Crystal  Case  Theory  Remark  Zinc-67 quadrupolar coupling C_Q [MHz]
InGaZnO4 in the amorphous phase  Zn atom (bonded to 5 O at 2.00 to 2.20 Å), pristine, quenched model 3  HSE06 on r2SCAN geometries  such values missed their lab check; a learned potential made the glass  10.6